Simulation summary

Nb3Si2(100) on top of TiC(100) | r²SCAN+rVV10 | W_sep 3.22 J/m² | minimum distance across the interface d_min 1.92 Å | Φ(Nb3Si2) − Φ(TiC) -0.208 eV
Bi2Se3(0001) on top of KN3(100) | r²SCAN+rVV10 | W_sep 0.223 J/m² | minimum distance across the interface d_min 3.19 Å | interface dipole Δ -0.0209 eV
Nb3Te(110) on top of NaInSe2(01-12) | r²SCAN+rVV10 (remark: this method failed a lab check: work of separation) | W_sep 2.98 J/m²
Ru(10-10) on top of NaYS2(10-14), coincidence cell 2 | r²SCAN+rVV10 (remark: this method failed a lab check: work of separation) | W_sep 1.72 J/m²